Q: What does ωB97X-D3(BJ) give for gaseous TiF4(NCMe) (name: (acetonitrile)tetrafluorotitanium)?
A: The Hirshfeld charge q(Ti) is 0.71 e, the charge on each fluorine atom by Hirshfeld partitioning is -0.23 e and the Hirshfeld charge on the acetonitrile ligand is 0.23 e.